Simulation summary

With DFT-LDA, we obtain for K4 Na4 O1 S1 Se2 (I4mm, tetragonal) (remark: doubtful: it includes the strain energy of another functional's geometry) a mixing energy relative to K2Na2SSe and K2Na2OSe in the P4mm structure of 4.219 meV/atom.